Simulation summary

compound; method; log₁₀(ρ_c in Ω·cm²)
As substituting for Si on the film side of the interface between Si and amorphous Ti0.50Si0.50 (sample 4, site 5, coordinated by 7 Ti and 1 Si); a tunnelling model on HSE06 with spin–orbit coupling; -9.36
In for Si in plane 1 (site 1, with 4 Si as neighbours) at a contact of amorphous Ti0.50Si0.50 on Si, wide sample 4; a tunnelling model on HSE06 (VASP, unrelaxed); -8.14
P_Si at the a-Ti0.33(Si,Ge)0.67/Si0.5Ge0.5 contact (sample 2, plane 5, site 1, neighbours: 2 Ge, 2 Si); a tunnelling model on HSE06 with spin–orbit coupling; -9.37
Sb for Si in plane 2 (site 1, with 4 Si as neighbours) at a contact of amorphous Ti0.50Si0.50 on Si, sample 15; a tunnelling model on r2SCAN (VASP, relaxed); -9.32
Se-for-Ge substitution at site 3 in plane 1 of the a-Ti0.33(Si,Ge)0.67-on-Si0.5Ge0.5 contact (coordination 1 Ti + 2 Ge + 1 Si, sample 2); a tunnelling model on r2SCAN (our DFT code, unrelaxed, k points: 4); -9.29
P substituting for Si in plane 3 (site 3, 4 Si neighbors) at the a-Co0.50Si0.50/Si interface, sample 2; a tunnelling model on r2SCAN (our DFT code, on VASP's structure); -9.37
Ga substituting for Si in plane 2 (site 1, 4 Si neighbors) at the a-Ti0.50Si0.50/Si interface, sample 23; a tunnelling model on r2SCAN (VASP, relaxed); -9.14
Ga for Si in plane 2 (site 3, with 2 Ge and 2 Si as neighbours) at a contact of amorphous Ti0.50(Si,Ge)0.50 on Si0.5Ge0.5, wide sample 6; a tunnelling model on r2SCAN (our DFT code, unrelaxed); -9.27
Al_Si at the a-Ti0.33(Si,Ge)0.67/Si0.5Ge0.5 contact (sample 4, plane 5, site 1, neighbours: 1 Ge, 3 Si); a tunnelling model on HSE06 with spin–orbit coupling; -9.38
As for Si in the film (site 8, with 3 Ti, 1 Ge and 1 Si as neighbours) at a contact of amorphous Ti0.50(Si,Ge)0.50 on Si0.5Ge0.5, sample 7; a tunnelling model on HSE06 with spin–orbit coupling; -8.89
Al for Si in plane 2 (site 1, with 4 Si as neighbours) at a contact of amorphous Ti0.50Si0.50 on Si, wide sample 6; a tunnelling model on r2SCAN (VASP, relaxed); -9.05
amorphous Ti0.50Si0.50 contact on Si (sample 1) with P at void site 2 of the film, next to 1 Ti and 4 Si atoms; a tunnelling model on r2SCAN (VASP, relaxed); -9.26